DFT results

[HSE06] K2CdO2 [Pbcn]: theoretical least direct gap = 2.78 eV, theoretical band gap with spin-orbit coupling = 2.73 eV
[HSE06] NaHgOsO4 [Cmcm]: theoretical least direct gap = 1.53 eV
[HSE06] Bi2CrSe4 [C2/m]: theoretical least direct gap = 0.49 eV
[HSE06] rhombohedral lead metaniobate [R3m]: theoretical least direct gap = 4.04 eV, theoretical band gap with spin-orbit coupling = 3.97 eV, theoretical least direct gap with spin-orbit coupling = 4.01 eV
[HSE06] LaPI [C2/m]: theoretical least direct gap = 1.60 eV, theoretical band gap with spin-orbit coupling = 1.59 eV, theoretical least direct gap with spin-orbit coupling = 1.59 eV
[HSE06] CuBC4N4 [P-43m]: theoretical least direct gap = 4.99 eV, theoretical band gap with spin-orbit coupling = 4.76 eV
[r2SCAN+U+rVV10] VBr4 (vanadium tetrabromide) [P-42m]: theoretical least direct gap = 0.61 eV
[HSE06] ZnCrAsO6 [P42nm]: theoretical least direct gap = 1.25 eV
[HSE06] Li(N2H4)2(BH4) [Pca21]: theoretical least direct gap = 7.19 eV, theoretical band gap with spin-orbit coupling = 7.14 eV
[HSE06] KBrF4 (potassium tetrafluorobromate) [I4/mcm]: theoretical least direct gap = 5.14 eV, theoretical band gap with spin-orbit coupling = 5.08 eV
[HSE06] K3IBrCl [P21/m]: theoretical least direct gap = 5.14 eV, theoretical band gap with spin-orbit coupling = 4.93 eV, theoretical least direct gap with spin-orbit coupling = 4.93 eV
[r²SCAN] LaGdO2Cl2 [P4mm]: theoretical least direct gap = 4.54 eV
[HSE06] Ba2AgPuO6 [C2/m]: theoretical least direct gap = 2.30 eV
[HSE06] CuMg2IrO6 [P1]: theoretical least direct gap = 1.69 eV
[HSE06] BiRhS [P213]: theoretical least direct gap = 1.31 eV, theoretical band gap with spin-orbit coupling = 0.75 eV, theoretical least direct gap with spin-orbit coupling = 1.11 eV
[HSE06] ZnInGaSe4 [I-4]: theoretical least direct gap = 2.18 eV, theoretical band gap with spin-orbit coupling = 2.04 eV, theoretical least direct gap with spin-orbit coupling = 2.04 eV
[HSE06] SrNbF6 [C2]: theoretical least direct gap = 2.47 eV
[HSE06] BaCa2WN4 [Pbca]: theoretical least direct gap = 3.66 eV, theoretical band gap with spin-orbit coupling = 3.64 eV, theoretical least direct gap with spin-orbit coupling = 3.65 eV
[HSE06] RbCu2ICl2 [P21/m]: theoretical least direct gap = 3.53 eV, theoretical band gap with spin-orbit coupling = 3.45 eV, theoretical least direct gap with spin-orbit coupling = 3.45 eV
[HSE06] GaUBr6 [C2/m]: theoretical least direct gap = 1.54 eV
[HSE06] BaHoFe4O7 [P1] (remark: 4f levels left out): theoretical least direct gap = 2.22 eV
[r²SCAN] TmPO4 [I41/amd] (remark: 4f levels left out): theoretical least direct gap = 6.99 eV
[HSE06] RbIn2NpI6 [R3]: theoretical least direct gap = 2.90 eV
[HSE06] C4H10N2O [P21/c]: theoretical least direct gap = 7.09 eV, theoretical band gap with spin-orbit coupling = 7.06 eV